{"formula": "hydroxylated monoclinic ZrO2(-111), with 4.5 bridging OH per nm²", "case": "tetrakis(dimethylamido)hafnium adsorbed on a full inhibitor layer of bis(dimethylamino)dimethylsilane (bound by SiMe2(NMe2)2 + H* → SiC4H12N* + C2H7N; 2.3 per nm²), 1.33 nm² cell, gas at 10 Pa", "xc": "transition-state theory on rev-vdW-DF2//r2SCAN+rVV10", "remark": "not checked against measurements; the reference layer relaxed to a lower form; with estimated vibrations", "log10 θ_eq of the intact molecule at 250 °C, neglecting reactions": -11.5}
{"formula": "amorphous Si3N4 with 4.3 NH2 and 4.3 NH per nm²", "case": "trihydrido(trimethylamine)aluminium adsorbed, 1.16 nm² cell, gas at 10 Pa", "xc": "transition-state theory on rev-vdW-DF2//r2SCAN+rVV10", "remark": "not checked against measurements; one patch of a glass that a learned potential made; the slab has a lower form", "log10 θ_eq of the intact molecule at 250 °C, neglecting reactions": -4.6}
{"formula": "TiN(111), with a full layer of O in the places of the next N, and H on one O in three, carrying the product of O-H* + RuCp2 → O-Ru(C5H5)* + CpH", "case": "H2 adsorbed, 0.93 nm² cell, gas at 10 Pa", "xc": "transition-state theory on r2SCAN+rVV10", "remark": "not checked against measurements", "log10 θ_eq of the intact molecule at 250 °C, neglecting reactions": -7.8}
{"formula": "Si-CH3-terminated amorphous SiO2 (4.1 groups per nm²)", "case": "RuO4 adsorbed, 1.45 nm² cell, gas at 10 Pa", "xc": "transition-state theory on r2SCAN+rVV10", "remark": "not checked against measurements; a lower, reacted state exists; one patch of a glass that a learned potential made; the slab may have a lower form", "log10 θ_eq of the intact molecule at 250 °C, neglecting reactions": -6.8}
{"formula": "amorphous Al2O3 surface with an OH density of 7.2 nm⁻²", "case": "tetrakis(dimethylamido)hafnium adsorbed on a full inhibitor layer of acetylacetone (enol) (bound by Hacac + OH* → C5H7O2* + H2O; 3.6 per nm²), less one molecule per cell,, 1.11 nm² cell, gas at 10 Pa", "xc": "transition-state theory on optB88-vdW//r2SCAN+rVV10", "remark": "not checked against measurements; one patch of a glass that a learned potential made; the slab has a lower form; with estimated vibrations", "log10 θ_eq of the intact molecule at 250 °C, neglecting reactions": -5.8}
{"formula": "clean (0001) surface of ruthenium", "case": "MoO2Cl2 adsorbed on a full inhibitor layer of butanal (bound by butanal → C4H7O* + ½ H2; 3.8 per nm²), less one molecule per cell,, 1.57 nm² cell, gas at 10 Pa", "xc": "transition-state theory on r2SCAN+rVV10", "remark": "not checked against measurements; with estimated vibrations", "log10 θ_eq of the intact molecule at 400 °C, neglecting reactions": 0.0}
{"formula": "clean (110) surface of tungsten", "case": "(cyclopentadienyl)tris(dimethylamido)hafnium adsorbed on a full inhibitor layer of butanethiol (bound by BuSH → C4H9* + S* + ½ H2; 2.7 per nm²), less one molecule per cell,, 1.48 nm² cell, gas at 10 Pa", "xc": "transition-state theory on r2SCAN+rVV10", "remark": "not checked against measurements; with estimated vibrations", "log10 θ_eq of the intact molecule at 250 °C, neglecting reactions": -6.6}
{"formula": "amorphous HfO2 surface with an OH density of 6.7 nm⁻²", "case": "MoCl5 adsorbed on a full inhibitor layer of butylphosphonic acid (bound by BuPO3H2 + OH* → PC4H10O3* + H2O; 3.3 per nm²), less one molecule per cell,, 1.19 nm² cell, gas at 10 Pa", "xc": "transition-state theory on optB88-vdW//r2SCAN+rVV10", "remark": "not checked against measurements; one patch of a glass that a learned potential made; with estimated vibrations", "log10 θ_eq of the intact molecule at 400 °C, neglecting reactions": -4.3}
{"formula": "bare Cu(111)", "case": "HfCl4 adsorbed on a full inhibitor layer of ethanol (bound by EtOH → C2H5O* + ½ H2; 4.7 per nm²), less one molecule per cell,, 1.48 nm² cell, gas at 10 Pa", "xc": "transition-state theory on rev-vdW-DF2//r2SCAN+rVV10", "remark": "not checked against measurements; includes a rearrangement of the surface; the inhibitors move aside, over an unknown barrier; with estimated vibrations", "log10 θ_eq of the intact molecule at 250 °C, neglecting reactions": 0.0}
{"formula": "bare Ge(100), with buckled dimers (p(2×2))", "case": "B2H6 adsorbed, 1.28 nm² cell, gas at 10 Pa", "xc": "transition-state theory on rev-vdW-DF2//r2SCAN+rVV10", "remark": "this method missed its lab check on desorption", "log10 θ_eq of the intact molecule at 250 °C, neglecting reactions": -7.9}
{"formula": "bare NiAl(110)", "case": "tetrakis(dimethylamido)hafnium adsorbed on a full inhibitor layer of aniline (bound by aniline → C6H6N* + ½ H2; 4.3 per nm²), less one molecule per cell,, 0.92 nm² cell, gas at 10 Pa", "xc": "transition-state theory on rev-vdW-DF2//r2SCAN+rVV10", "remark": "not checked against measurements; crowded by its periodic images; with estimated vibrations", "log10 θ_eq of the intact molecule at 250 °C, neglecting reactions": -9.1}
{"formula": "amorphous TiO2 surface with an OH density of 4.1 nm⁻²", "case": "tetraisopropoxohafnium adsorbed, 1.46 nm² cell, gas at 10 Pa", "xc": "transition-state theory on optB88-vdW//r2SCAN+rVV10", "remark": "not checked against measurements; one patch of a glass that a learned potential made", "log10 θ_eq of the intact molecule at 250 °C, neglecting reactions": 0.0}